First-principles data

Task: estimate the r2SCAN+rVV10 result for the reaction SiH3* → SiH2* + H* (decomposition of an adsorbed fragment; the group's H moves to a surface Ga atom that is two bonds from its site, and its Si atom bonds to a surface Sb atom that is bonded to its site) at two bonded surface atoms (Ga-SiH3 and Sb-H) on otherwise bare GaSb(110) (1.58 nm² cell).
Answer: q_Bader of the reacting Sb atom at the TS -0.03 e, q_Bader of the reacting Si atom at the TS 1.50 e and q_Bader of the reacting H atom at the TS -0.41 e